Computed values

| formula | symmetry | case | functional | remark | result |
|---|---|---|---|---|---|
| NiCoPd2Ge2 | P-4m2, #115 | - | HSE06 | - | N(E) within ~0.2 eV of E_F 0.257 states/eV per atom |
| HfKTe2 | R3m, #160 | - | TM | - | N(E) within ~0.2 eV of E_F 0.466 states/eV per atom; average Fermi velocity 4.823 10⁵ m/s |
| In2S2Te | R3m, #160 | -0.75% strain applied along the [0001] axis | HSE06+D3(BJ) | - | N(E) within ~0.2 eV of E_F 0.164 states/eV per atom |
| IrCoZn2 | P4/mmm | - | PBEsol | doubtful: it relaxed to a cell whose proportions differ from the given one's by over 8% | N(E) within ~0.2 eV of E_F 1.192 states/eV per atom; average Fermi velocity 2.724 10⁵ m/s; spin polarisation of the electronic states near the Fermi level -64.07 %; maximum local spin moment 0.874 Bohr magnetons |
| Au2Lu | P6/mmm, #191 | +3.6% strain applied along the [0001] axis | r2SCAN | - | N(E) within ~0.2 eV of E_F 0.533 states/eV per atom; average Fermi velocity 6.398 10⁵ m/s; uniaxial normal stress (compression negative) 2.934 GPa |
| Pb2Sn6O | P-3m1, #164 | - | HLE17 | - | N(E) within ~0.2 eV of E_F 0.579 states/eV per atom |
| InNiMg5 | P4/mmm, #123 | (001) in-plane biaxial strain of +1.5% | PBEsol | - | N(E) within ~0.2 eV of E_F 0.399 states/eV per atom; ⟨σ_∥⟩ (tension positive) 0.950 GPa |
| AuIrBa2 | R3m, #160 | (0001) in-plane biaxial strain of +1.2% | LDA | doubtful: the average over energy may be far from the value at the Fermi level itself, and can even change the other way | N(E) within ~0.2 eV of E_F 0.725 states/eV per atom |
| Zr3Ru2Pt | P4/mmm | +2% biaxial strain in the (001) plane | LDA | - | N(E) within ~0.2 eV of E_F 0.831 states/eV per atom |
| TiVCr2N4 | Pmmm | at 2 GPa | r2SCAN | - | N(E) within ~0.2 eV of E_F 0.552 states/eV per atom; spin polarisation of the electronic states near the Fermi level 54.32 %; maximum local spin moment 2.779 Bohr magnetons |
| Co2Fe2Ni3 | Cm | on the lattice of Co2Pd2Ni3 | HISS | - | N(E) within ~0.2 eV of E_F 0.202 states/eV per atom; spin polarisation of the electronic states near the Fermi level 5.80 %; maximum local spin moment 3.323 Bohr magnetons |
| AlB2-type MoB2 | - | (11-20) in-plane biaxial strain of -3% | r2SCAN | - | N(E) within ~0.2 eV of E_F 0.443 states/eV per atom; average Fermi velocity 7.086 10⁵ m/s; ΔE vs. the undeformed cell 33.30 meV/atom; ⟨σ_∥⟩ (tension positive) -21.02 GPa |
| La2Fe2O3S2 | I4/mmm | -1.2% uniaxial strain along [110] | r2SCAN | doubtful: the average over energy may be far from the value at the Fermi level itself, and can even change the other way | N(E) within ~0.2 eV of E_F 0.255 states/eV per atom |
| HgFe5 | Cmmm, #65 | - | r2SCAN | - | N(E) within ~0.2 eV of E_F 0.603 states/eV per atom; spin polarisation of the electronic states near the Fermi level -50.12 %; maximum local spin moment 2.875 Bohr magnetons |
| Ga4CuIr3La2 | P-4m2, #115 | (110) in-plane biaxial strain of -2% | HSEsol | - | N(E) within ~0.2 eV of E_F 0.584 states/eV per atom; ⟨σ_∥⟩ (tension positive) 0.063 GPa |
| Ru5Ir | Cmmm, #65 | - | r2SCAN | - | N(E) within ~0.2 eV of E_F 0.965 states/eV per atom |
| Ag3Ti2 | I4/mmm, #139 | - | PBEsol | - | N(E) within ~0.2 eV of E_F 0.959 states/eV per atom; spin polarisation of the electronic states near the Fermi level -2.79 %; C11 128.2 GPa; C12 140.9 GPa; C13 114.9 GPa; C33 168.3 GPa |
| CoRu7W2 | P3m1, #156 | - | HSE06 | doubtful: the cells may be in different spin or electronic states, so their differences needn't come from the stated change | N(E) within ~0.2 eV of E_F 0.647 states/eV per atom; spin polarisation of the electronic states near the Fermi level -5.63 %; maximum local spin moment 1.954 Bohr magnetons |
| PdPtCo2 | P4/mmm, #123 | - | AM05 | - | N(E) within ~0.2 eV of E_F 1.209 states/eV per atom; spin polarisation of the electronic states near the Fermi level -71.94 %; maximum local spin moment 1.887 Bohr magnetons |
| Nb2PdSe6 | C2/m, #12 | (100) in-plane biaxial strain of -0.75% | vdW-DF-cx | - | N(E) within ~0.2 eV of E_F 0.537 states/eV per atom |
| TaSbRh6 | P4/mmm, #123 | -2.4% strain applied along the [110] axis | r²SCAN+D3(BJ)-ATM+SOC | - | N(E) within ~0.2 eV of E_F 0.573 states/eV per atom |
| Cu3V | P63/mmc, #194 | - | OFR2 | - | N(E) within ~0.2 eV of E_F 0.905 states/eV per atom; maximum local spin moment 1.935 Bohr magnetons |
| Au3Ni4 | I4/mmm, #139 | - | LDA | - | N(E) within ~0.2 eV of E_F 1.320 states/eV per atom; spin polarisation of the electronic states near the Fermi level -66.82 %; maximum local spin moment 0.461 Bohr magnetons |
| SnCd2S2Te | I4/mmm, #139 | using the Pb2SnS2Te cell parameters | PBEsol | - | N(E) within ~0.2 eV of E_F 0.204 states/eV per atom |
| ZrTi2SeTe5 | P3m1, #156 | using the Hf2ZrSeTe5 cell parameters | HSE06+D3(BJ) | - | N(E) within ~0.2 eV of E_F 0.179 states/eV per atom |
| Sn2Te2Se | Cmc21 | -1.5% uniaxial strain along [100] | PBEsol | - | N(E) within ~0.2 eV of E_F 0.487 states/eV per atom; ΔE vs. the undeformed cell 0.428 meV/atom; uniaxial normal stress (compression negative) -0.392 GPa |
| Mg2CdZr | P4/mmm, #123 | - | HSE06 | - | N(E) within ~0.2 eV of E_F 0.558 states/eV per atom; average Fermi velocity 5.049 10⁵ m/s; Hill shear modulus 26.82 GPa; VRH Young's modulus 70.83 GPa; C11 82.20 GPa; C12 76.08 GPa |
| ZrPdF6 | R-3, #148 | at 4.5 gigapascals | r²SCAN+rVV10 | - | N(E) within ~0.2 eV of E_F 1.099 states/eV per atom |
| Au | Im-3m | - | WC | - | N(E) within ~0.2 eV of E_F 0.283 states/eV per atom; average Fermi velocity 13.92 10⁵ m/s |
| AgRu5Mo4 | C2/m, #12 | - | r2SCAN | - | N(E) within ~0.2 eV of E_F 0.679 states/eV per atom |
| InAg7 | Fmmm, #69 | - | LDA | - | N(E) within ~0.2 eV of E_F 0.288 states/eV per atom |
| LaRuC2 | Cmcm | +3% shear strain between [001] and [100] | PBEsol | - | N(E) within ~0.2 eV of E_F 0.557 states/eV per atom; ΔE vs. the undeformed cell 5.124 meV/atom; shear component of the stress tensor 3.947 GPa |